Ta2RuAl3 (P6_3/mmc, no. 194), (10-10)-oriented surface, thickness t = 8.8 Å
functional: r2SCAN+SOC
remark: doubtful: it includes the strain energy of another functional's geometry
γ_surf: 1.97 J m-2